Simulation summary

Task: estimate the HSE06 on r2SCAN+rVV10 geometries result for Nd/Al co-doped SrTiO3 perovskite (1 Nd replacing Sr and 1 Al replacing Ti per 8 f.u.) (quasi-random site occupation (one cell), zero-stress geometry) (remark: not checked against measurements; the frozen 4f shell biases this method).
Answer: excess energy over a mechanical mixture of 0.875 perovskite SrTiO3 and 0.125 perovskite NdAlO3 48.4 meV per formula unit